Computed values

Task: estimate the ωB97M-V/SMD//B3LYP-D4 result for the aqueous cleavage of the Si-N bond of SiF3-NHSiH3 (a cluster model of silicon nitride) by water (helped by NH4⁺) (3 further explicit waters, etchant at 1 mol/L, associative path) (remark: this method missed its lab check; ωB97M-V's Si-N barriers are far below those from measured etch rates).
Answer: gas-phase electronic part of the Gibbs energy barrier at 25 °C 15.4 kJ/mol, continuum solvation part of the Gibbs energy barrier at 25 °C -43.9 kJ/mol, zero-point part of the Gibbs energy barrier at 25 °C 8.1 kJ/mol, thermal enthalpy part of the Gibbs energy barrier at 25 °C 0.0 kJ/mol and entropic (-TΔS) part of the Gibbs energy barrier at 25 °C 51.9 kJ/mol

Q: What does ωB97M-V/SMD//B3LYP-D4 give for the wet-etch step in which aqueous NH3 cleaves the Si-H bond on silicon (modeled as the cluster Si(SiH3)3-H) (direct reaction in 1 M etchant without forming an adduct, 3 extra explicit solvent waters) (remark: this method missed its lab check)?
A: The gas-phase electronic part of the Gibbs energy barrier at 25 °C is 146.2 kJ/mol, the continuum solvation part of the Gibbs energy barrier at 25 °C is -36.8 kJ/mol, the zero-point part of the Gibbs energy barrier at 25 °C is -0.8 kJ/mol, the thermal enthalpy part of the Gibbs energy barrier at 25 °C is -1.8 kJ/mol and the entropic (-TΔS) part of the Gibbs energy barrier at 25 °C is 54.7 kJ/mol.

Task: estimate the ωB97M-V/SMD//B3LYP-D4 result for aqueous H2O2 oxidation, with HCl participating, of the Si–Ge bond in a cluster mimicking SiGe (Si(GeH3)(OH)2-GeH3) (3 extra explicit H2O, preassociated etchant at 1 mol/L, multistep oxidation) (remark: this method missed its lab check; ωB97M-V's barriers for Ge and SiGe are far above those from measured etch rates).
Answer: gas-phase electronic part of the Gibbs energy barrier at 25 °C 20.8 kJ/mol, continuum solvation part of the Gibbs energy barrier at 25 °C 20.3 kJ/mol, zero-point part of the Gibbs energy barrier at 25 °C -2.0 kJ/mol, thermal enthalpy part of the Gibbs energy barrier at 25 °C -0.9 kJ/mol and entropic (-TΔS) part of the Gibbs energy barrier at 25 °C 57.0 kJ/mol

Task: estimate the ωB97M-V/SMD//B3LYP-D4 result for the aqueous cleavage of the Si-N bond of Si(NH2)3-NH2 (a cluster model of silicon nitride) by acetic acid (3 further explicit waters, etchant at 1 mol/L, associative path) (remark: this method missed its lab check; ωB97M-V's Si-N barriers are far below those from measured etch rates).
Answer: gas-phase electronic part of the Gibbs energy barrier at 25 °C -24.5 kJ/mol, continuum solvation part of the Gibbs energy barrier at 25 °C -26.3 kJ/mol, zero-point part of the Gibbs energy barrier at 25 °C 18.8 kJ/mol, thermal enthalpy part of the Gibbs energy barrier at 25 °C -4.3 kJ/mol and entropic (-TΔS) part of the Gibbs energy barrier at 25 °C 59.1 kJ/mol

Q: What does ωB97M-V/SMD//B3LYP-D4 give for the aqueous cleavage of the B-F bond of [B(OH)3-F]⁻ by OH⁻ (3 further explicit waters, etchant at 1 mol/L, dissociative path) (remark: this method missed its lab check; continuum solvation is poor at so high a charge)?
A: The gas-phase electronic part of the Gibbs energy barrier at 25 °C is 231.9 kJ/mol, the continuum solvation part of the Gibbs energy barrier at 25 °C is -246.1 kJ/mol, the zero-point part of the Gibbs energy barrier at 25 °C is 14.8 kJ/mol, the thermal enthalpy part of the Gibbs energy barrier at 25 °C is -6.4 kJ/mol and the entropic (-TΔS) part of the Gibbs energy barrier at 25 °C is 64.4 kJ/mol.

Q: What does ωB97M-V/SMD//B3LYP-D4 give for the aqueous cleavage of the Si-Si bond of Si(SiH3)(OH)2-SiH3 (a cluster model of silicon) by HO2⁻ (keeping its O-O bond) (3 further explicit waters, etchant at 1 mol/L, associative path) (remark: this method missed its lab check)?
A: The gas-phase electronic part of the Gibbs energy barrier at 25 °C is 41.9 kJ/mol, the continuum solvation part of the Gibbs energy barrier at 25 °C is -15.1 kJ/mol, the zero-point part of the Gibbs energy barrier at 25 °C is -1.1 kJ/mol, the thermal enthalpy part of the Gibbs energy barrier at 25 °C is -1.1 kJ/mol and the entropic (-TΔS) part of the Gibbs energy barrier at 25 °C is 1.2 kJ/mol.

Task: estimate the ωB97M-V/SMD//B3LYP-D4 result for the acid attack by aqueous H3O⁺ on PH(O)(OCH2CH3)-OCH2CH3 that hydrolyzes its P-O bond (explicit solvation by 3 further H2O, 1 mol dm⁻³ etchant, by an associative mechanism) (remark: this method missed its lab check; a lower path may exist; probably too high, as the hydronium must stay beside the bond).
Answer: gas-phase electronic part of the Gibbs energy barrier at 25 °C 22.5 kJ/mol, continuum solvation part of the Gibbs energy barrier at 25 °C 28.8 kJ/mol, zero-point part of the Gibbs energy barrier at 25 °C 9.9 kJ/mol, thermal enthalpy part of the Gibbs energy barrier at 25 °C -0.5 kJ/mol and entropic (-TΔS) part of the Gibbs energy barrier at 25 °C 56.1 kJ/mol

Task: estimate the ωB97M-V/SMD//B3LYP-D4 result for the In–O bond-breaking reaction in the etching of In2O3 by aqueous HF2⁻ with NH4⁺, modeled by the In(OH)2(H2O)-OIn(OH)2(H2O) cluster (3 additional explicit water molecules, 1 M preassociated etchant, incoming ligand binds to the metal first) (remark: this method missed its lab check; rough, as its top isn't a saddle; the metal has fewer neighbors than in many solids, so may react far more easily than its film; the metal may hold too few waters; ωB97M-V's barriers on metals are below measured ones; forms with a further bridge, which can be much lower, were left out).
Answer: gas-phase electronic part of the Gibbs energy barrier at 25 °C 103.8 kJ/mol, continuum solvation part of the Gibbs energy barrier at 25 °C -55.7 kJ/mol, zero-point part of the Gibbs energy barrier at 25 °C 2.2 kJ/mol, thermal enthalpy part of the Gibbs energy barrier at 25 °C 0.0 kJ/mol and entropic (-TΔS) part of the Gibbs energy barrier at 25 °C -2.7 kJ/mol